With DFT-HSE06, we obtain for an N vacancy near the interface of Al2O3 on Al0.25Ga0.75N(0001) (6.1 Å into the Al0.25Ga0.75N from interface 2, the N face, (000-1), of Al0.25Ga0.75N against Al2O3, at a site bonded to 1 Al + 3 Ga) (remark: one site in one model; this method missed its lab check) an A$_{iso}$(69Ga) of the atom with the highest spin population, q = +2 of 83.7 MHz.